Calculated properties

At the r²SCAN level, PdPtCu2 [R3m] shows a Fermi-level DOS projected onto Pd 4d orbitals (per eV per Pd atom) of 0.60, a Fermi-level DOS projected onto Pt 5d orbitals (per eV per Pt atom) of 0.46 and a Fermi-level DOS projected onto Cu 3d orbitals (per eV per Cu atom) of 0.11.

According to r²SCAN, the Ba-Mg-In compound Ba2MgIn [Fm-3m] has a Fermi-level DOS projected onto Ba 5d orbitals (per eV per Ba atom) of 0.69, a Fermi-level DOS projected onto In 5s orbitals (per eV per In atom) of 0.038 and a Fermi-level DOS projected onto In 5p orbitals (per eV per In atom) of 1.80.

According to r²SCAN, the vanadium manganese arsenide VMnAs [P4/nmm] has a Fermi-level DOS projected onto V 3d orbitals (per eV per V atom) of 0.66, a Fermi-level DOS projected onto Mn 3d orbitals (per eV per Mn atom) of 0.37, a Fermi-level DOS projected onto As 4s orbitals (per eV per As atom) of 0.003 and a Fermi-level DOS projected onto As 4p orbitals (per eV per As atom) of 0.059.

According to r²SCAN, the titanium nitride Ti4N3 [R-3m] has a Fermi-level DOS projected onto Ti 3d orbitals (per eV per Ti atom) of 0.74 and a Fermi-level DOS projected onto N 2p orbitals (per eV per N atom) of 0.098.